HSE06-D3(BJ) on r²SCAN+rVV10 geometries gives a SnSe2 monolayer on a polar single-layer CuInP2Se6 substrate (√3×√3 overlayer rotated by 30° on a 1×1 polar layer strained to match it, the polar layer's out-of-plane polarization pointing away from SnSe2, which sits on the face lacking Cu) (remark: not checked against measurements) a ΔV (vacuum above minus vacuum below) of -0.423 V.
HSE06-D3(BJ) on r²SCAN+rVV10 geometries predicts that monolayer H-MoTe2 on a polar monolayer of CuInP2S6 (√3×√3 on 1×1 cells, rotated by 30°, the polar layer strained to fit, the polar layer's dipole towards H-MoTe2, which lies on its side with the Cu) (remark: not checked against measurements) has a ΔV (vacuum above minus vacuum below) of 0.615 V.
HSE06-D3(BJ) on r²SCAN+rVV10 geometries gives a heterostructure of GaSe-type monolayer GaTe on polar monolayer α-In2Se3 (1×1 on 1×1 cells, the polar layer strained to fit, the polar layer's dipole towards GaSe-type GaTe, which lies on its fourfold side) (remark: not checked against measurements) a ΔV (vacuum above minus vacuum below) of 1.436 V.